Computed values

Compound & Symmetry & experimental value & Functional & net magnetic moment μ [Bohr magnetons per atom] \\
\hline
Mg2PN3 & Cmc21, No. 36 & - & DFT (r2SCAN) & 0.00 \\
K2TiBr6 & Fm-3m & - & r2SCAN+rVV10 & 0.00 \\
NiAs-type BiRh & P63/mmc, No. 194 & - & DFT (r2SCAN) & 0.00 \\
B20 MnSi & - & saturation moment per atom = 0.2 μB (B20, spontaneous moment per Mn; helimagnetic in zero field) & DFT (r2SCAN) & 1.01 \\
InLuSe2 & R-3m, No. 166 & - & r2SCAN+rVV10 & 0.00 \\
Sn2Cu2Ba & I4/mmm, No. 139 & - & DFT (r2SCAN) & 0.00 \\
chalcopyrite AlCuSe2 & I-42d, No. 122 & - & DFT (r2SCAN) & 0.00 \\
In2BeS4 & I-42m, No. 121 & - & DFT (r2SCAN) & 0.00 \\